Computed values

Neutral Vac_O (site 4 of 9) in US2O9 [P-1, No. 2] (24-atom supercell, elemental reference states) was studied in MACE-MPA-0 (machine-learned potential), where its E_f equals 2.23 eV.
Within DFT-PBEsol, neutral Vac_Bi (site 2 of 2) in Y5SbBi4 [Immm, No. 71] (30-atom supercell, elemental reference states) is found to have an E_f of 2.87 eV.
Neutral Vac_Te in Cd7Se5Te2 [I-4m2, No. 119] (28-atom supercell, elemental reference states) was studied in r2SCAN+rVV10 (remark: doubtful: it includes the strain energy of another functional's geometry), where its E_f equals 2.81 eV.
Within DFT-r2SCAN, neutral As_Ga (site 2 of 4) in ordered GaAs0.125Sb0.875 [P2, No. 3] (32-atom supercell, elemental reference states) is found to have an E_f of 1.74 eV.
A neutral Te-on-Se antisite (site 4 of 4) in Mg2Zn3Se4Te [R3m] (40-atom cell, from the pure elements) was studied in DFT-PBEsol, where its E_f equals 0.99 eV.
Neutral Al_Pd in HfPdNiAl [P-6m2, No. 187] (32-atom supercell, elemental reference states) was studied in r2SCAN+rVV10, where its E_f equals 0.73 eV.
Within DFT-PBEsol, neutral Mg_Ga in MgPt2Ga [P63/mmc, No. 194] (32-atom supercell, elemental reference states) is found to have an E_f of 0.27 eV.
Within r2SCAN+SOC, neutral Hf_Ta in HfTa2Nb2C5 [C2/m, No. 12] (30-atom supercell, elemental reference states) (remark: doubtful: it includes the strain energy of another functional's geometry) is found to have an E_f of -0.87 eV.
Neutral Au_In in Au5Ag4In2 [Pbam, No. 55] (44-atom supercell, elemental reference states) was studied in DFT-HSE06 (remark: doubtful: it includes the strain energy of another functional's geometry), where its E_f equals 0.29 eV.
Neutral O_i in Cd2InSbO6 [R3, No. 146] (30-atom supercell, elemental reference states) was studied in SevenNet-0+D3(BJ) (machine-learned potential), where its E_f equals 1.58 eV.
Within PET-OMat-S (machine-learned potential), neutral Vac_Nb in Ti2TaNbC4 [Pmmm, No. 47] (32-atom supercell, elemental reference states) is found to have an E_f of 5.61 eV.
Within PET-OMat-S+D3(BJ) (machine-learned potential), neutral Vac_P (next to 2 Al and 2 In) in InAl4P2As3 [Cm, No. 8] (30-atom supercell, elemental reference states) is found to have an E_f of 2.81 eV.
Neutral B_i in La2Ir3CuP4 [P-4m2, No. 115] (30-atom supercell, elemental reference states) was studied in rev-vdW-DF2 (remark: doubtful: it includes the strain energy of another functional's geometry), where its E_f equals 1.86 eV.
Within DFT (LDA), neutral Vac_Ba in BaCaAu2Sb2 [P-3m1, No. 164] (24-atom supercell, elemental reference states) (remark: doubtful: it includes the strain energy of another functional's geometry) is found to have an E_f of 3.95 eV.
A neutral Zn vacancy (site 1 of 4) in HgZn2SSe2 [Pm] (24-atom cell, from the pure elements) was studied in r2SCAN+rVV10, where its E_f equals 3.39 eV.
Within DFT-r2SCAN, neutral vanadium on the Ti site (site 2 of 2) in Ti3V2C5 [C2/m, No. 12] (30-atom supercell, elemental reference states) is found to have an E_f of 0.95 eV.